## a-Ga-Zn-O (cation ratio Ga:Zn = 5:1), Ga atom (bonded to 5 O; 3.91 Å from the defect) at an O vacancy with one H 2.4 Å away (charge -1; as H on metal; the missing O was bonded to 2 Ga and 1 Zn; the metals nearest to the vacant site are Ga at 1.5 Å, Zn at 1.7 Å, Ga at 2.1 Å, Ga at 2.6 Å and Ga at 2.9 Å)
LAK on r2SCAN geometries results
remark: such values missed their lab check; a learned potential made the glass; metals trap two of the electrons
⁷¹Ga quadrupolar coupling constant C_Q: 20.0 MHz